DFT results

Within r2SCAN and HSE06, AgP2O6 in Cmcm is found to have a static dielectric constant of 8.
CaCo(CO3)2 in R-3 was studied in r2SCAN+U and HSE06, where its static dielectric constant equals 8.
orthorhombic MnInGaO<sub>4</sub> in Imma was studied in r2SCAN+U and HSE06, where its static dielectric constant equals 11.
triclinic AgP<sub>15</sub> in P-1 was studied in r2SCAN and r2SCAN+rVV10, where its static dielectric constant equals 11.
orthorhombic Rb<sub>7</sub>Au<sub>5</sub>O<sub>2</sub> in Immm was studied in r²SCAN, where its static dielectric constant equals 9.
Within r²SCAN, Sr2Ta2O7 in Fd-3m is found to have a static dielectric constant of 94.
Within r2SCAN+U and HSE06, ZnMnTeO6 in P-31c is found to have a static dielectric constant of 14.
Within r2SCAN+U and HSE06, 12R-Rb<sub>2</sub>LiFeF<sub>6</sub> is found to have a static dielectric constant of 8.
Within r²SCAN, monoclinic YP<sub>3</sub>O<sub>9</sub> in P2<sub>1</sub>/m is found to have a static dielectric constant of 6.
orthorhombic CsI<sub>2</sub>Br in Pnma was studied in r2SCAN and r2SCAN+rVV10, where its static dielectric constant equals 7.
CsCuC2 in P42/mmc was studied in r²SCAN, where its static dielectric constant equals 7.
Within r²SCAN, AgBiIn4S8 in R3m is found to have a static dielectric constant of 16.
Within r²SCAN, petedunnite (CaZnSi<sub>2</sub>O<sub>6</sub>) in C2/c is found to have a static dielectric constant of 9.
Within r2SCAN+U and HSE06, orthorhombic MnSiO<sub>3</sub> in Pbcn is found to have a static dielectric constant of 9. When MnSiO3 (rhodonite, P-1) is measured, the static permittivity is 7.1 (natural mineral).
monoclinic Ni<sub>3</sub>Se<sub>4</sub>O<sub>10</sub>Cl<sub>2</sub> in C2/m was studied in r2SCAN+U and HSE06, where its static dielectric constant equals 7.
Within r²SCAN, monoclinic YAg(CO<sub>3</sub>)<sub>2</sub> in C2/c is found to have a static dielectric constant of 8.